Calculated properties

Formula & Functional & Remark & Result \\
\hline
film of tin telluride (100) on yttrium indium oxide (10-10) & r2SCAN+rVV10 with HSE06 band edges & - & hole barrier from SnTe into YInO$_3$ 3.34 eV; electron barrier from YInO$_3$ into SnTe 0.0199 eV \\
film of gallium(III) selenide (010) on barium fluoride (110) & r2SCAN+rVV10 with HSE06 band edges & - & hole barrier from Ga$_2$Se$_3$ into BaF$_2$ 3.85 eV; electron barrier from BaF$_2$ into Ga$_2$Se$_3$ -2.93 eV \\
P63mc InN(10-10) on Pnma MoO3(100) & r2SCAN+rVV10 with HSE06 band edges & - & hole barrier from InN into MoO$_3$ 2.29 eV; electron barrier from MoO$_3$ into InN -0.233 eV \\
film of cubic zinc sulfide (110) on holmium oxide (110) & r2SCAN+rVV10 with HSE06 band edges & 4f levels left out & hole barrier from ZnS into Ho$_2$O$_3$ 1.77 eV; electron barrier from Ho$_2$O$_3$ into ZnS -0.360 eV \\
film of BaAgSb(0001) on gallium arsenide (111)B & r2SCAN+rVV10 with HSE06 band edges & - & hole barrier from BaAgSb into GaAs 0.0467 eV; electron barrier from GaAs into BaAgSb -0.904 eV \\
Pbam PbZrO3(001) on I-4 ZnAl2Te4(001), fit 2 & r2SCAN+rVV10 with HSE06 band edges & - & hole barrier from PbZrO$_3$ into ZnAl$_2$Te$_4$ -2.24 eV; electron barrier from ZnAl$_2$Te$_4$ into PbZrO$_3$ -0.906 eV \\
film of monoclinic gallium oxide (100) on tetragonal germanium dioxide (110) & r2SCAN+rVV10 with HSE06 band edges & - & hole barrier from Ga$_2$O$_3$ into GeO$_2$ 2.18 eV; electron barrier from GeO$_2$ into Ga$_2$O$_3$ 2.60 eV \\
Cmce LaOS(110) on R-3m KTbS2(0001), fit 2 & r2SCAN+rVV10 with HSE06 band edges & 4f levels left out & hole barrier from LaOS into KTbS$_2$ 0.646 eV; electron barrier from KTbS$_2$ into LaOS 0.0193 eV \\
film of AgYTe$_2$(100) on rubidium bromide (100), lattice match 2 & r2SCAN+rVV10 with HSE06 band edges & - & hole barrier from AgYTe$_2$ into RbBr 0.771 eV; electron barrier from RbBr into AgYTe$_2$ -3.15 eV \\
Pnma Ca3SiO(110) on P63mc ZnO(0001)A & r2SCAN+rVV10 with HSE06 band edges & - & hole barrier from Ca$_3$SiO into ZnO 2.65 eV; electron barrier from ZnO into Ca$_3$SiO 0.678 eV \\
I-42m Cu2WS4(001) on R-3m GeSb2Te4(0001) & r2SCAN+rVV10 with HSE06 band edges & - & hole barrier from Cu$_2$WS$_4$ into GeSb$_2$Te$_4$ -1.60 eV; electron barrier from GeSb$_2$Te$_4$ into Cu$_2$WS$_4$ 0.469 eV \\
film of sodium azide (01-12) on silicon(100) & r2SCAN+rVV10 with HSE06 band edges & - & hole barrier from NaN$_3$ into Si -3.07 eV; electron barrier from Si into NaN$_3$ 1.05 eV \\
film of silicon(111) on bismuth triiodide (0001) & r2SCAN+rVV10 with HSE06 band edges & - & hole barrier from Si into BiI$_3$ 0.699 eV; electron barrier from BiI$_3$ into Si -0.187 eV \\
I4/mcm BaTe2(101) on C2/c SrSiO3(11-1) & r2SCAN+rVV10 with HSE06 band edges & - & hole barrier from BaTe$_2$ into SrSiO$_3$ 3.65 eV; electron barrier from SrSiO$_3$ into BaTe$_2$ -1.73 eV \\
film of sodium fluoride (100) on Te$_2$SO$_7$(010) & r2SCAN+rVV10 with HSE06 band edges & - & hole barrier from NaF into Te$_2$SO$_7$ 0.730 eV; electron barrier from Te$_2$SO$_7$ into NaF 4.74 eV \\
Pm-3m Mg3NF3(100) on Pm-3m SrTiO3(100) & r2SCAN+rVV10 with HSE06 band edges & - & hole barrier from Mg$_3$NF$_3$ into SrTiO$_3$ -0.113 eV; electron barrier from SrTiO$_3$ into Mg$_3$NF$_3$ 2.03 eV \\
Fm-3m CaF2(111) on Cmcm BaCu4S3(010) & r2SCAN+rVV10 with HSE06 band edges & - & hole barrier from CaF$_2$ into BaCu$_4$S$_3$ -6.37 eV; electron barrier from BaCu$_4$S$_3$ into CaF$_2$ 2.26 eV \\
film of Ba$_2$HfS$_4$(001) on silicon(100), lattice match 4 & r2SCAN+rVV10 with HSE06 band edges & - & hole barrier from Ba$_2$HfS$_4$ into Si -1.88 eV; electron barrier from Si into Ba$_2$HfS$_4$ -1.37 eV \\
Cccm SrGa2Te4(010) on R-3m Ba2NF(0001) & r2SCAN+rVV10 with HSE06 band edges & - & hole barrier from SrGa$_2$Te$_4$ into Ba$_2$NF -0.495 eV; electron barrier from Ba$_2$NF into SrGa$_2$Te$_4$ -1.49 eV \\
film of Ca$_4$Sb$_2$O(001) on hexagonal gallium nitride (10-10) & r2SCAN+rVV10 with HSE06 band edges & - & hole barrier from Ca$_4$Sb$_2$O into GaN 1.87 eV; electron barrier from GaN into Ca$_4$Sb$_2$O 0.0367 eV \\
Pmc21 AlGaN2(100) [wurtzite (11-20)] on Pnma K2SO4(001), fit 2 & r2SCAN+rVV10 with HSE06 band edges & - & hole barrier from AlGaN$_2$ into K$_2$SO$_4$ 1.84 eV; electron barrier from K$_2$SO$_4$ into AlGaN$_2$ -1.35 eV \\
film of zinc chromite (100) on germanium(100) & r2SCAN+rVV10 with HSE06 band edges & - & hole barrier from ZnCr$_2$O$_4$ into Ge -2.51 eV; electron barrier from Ge into ZnCr$_2$O$_4$ 1.07 eV \\
film of scandium fluoride (110) on copper(I) bromide (110) & r2SCAN+rVV10 with HSE06 band edges & - & hole barrier from ScF$_3$ into CuBr -5.35 eV; electron barrier from CuBr into ScF$_3$ 1.26 eV \\
film of cubic gallium nitride (110) on orthorhombic barium titanate (010) & r2SCAN+rVV10 with HSE06 band edges & - & hole barrier from GaN into BaTiO$_3$ 1.69 eV; electron barrier from BaTiO$_3$ into GaN 1.18 eV \\